Computed values

amorphous HfO₂ with 6.7 OH/nm², reaction O-H* + Mo(NtBu)2(NMe2)2 → O-Mo(NtBu)(NHtBu)(NMe2)2* (Mo(NtBu)2(NMe2)2 = bis(tert-butylimido)bis(dimethylamido)molybdenum), 2.39 nm² cell | HSE06-D3(BJ)//r²SCAN+rVV10 (remark: r2SCAN+rVV10 missed its lab check on barriers; one patch of a glass that a learned potential made) | activation energy Ea referenced to the adsorbed state: 0.56 eV | ΔETS (vs. separated reactants): -1.25 eV